Al/Ir-terminated IrAl(110) with one Ir atom 4.4 Å below the surface replaced by Pt; rev-vdW-DF2; height of Pt above the clean surface's top atoms: -4.41 Å; displacement of Pt from the lattice site: 0.02 Å; distance from Pt to the nearest Al: 2.63 Å; distance from Pt to the nearest Ir: 2.97 Å; Bader charge of Pt: -1.79 e; largest displacement of a host atom: 0.05 Å
Pt_Si defect 4.2 Å beneath the Si-terminated MnP-type RhSi(011) surface, shortest axis b, longest axis c; rev-vdW-DF2; height of Pt above the clean surface's top atoms: -4.20 Å; displacement of Pt from the lattice site: 0.25 Å; distance from Pt to the nearest Si: 2.41 Å; distance from Pt to the nearest Rh: 2.61 Å; Bader charge of Pt: -0.77 e; largest displacement of a host atom: 0.40 Å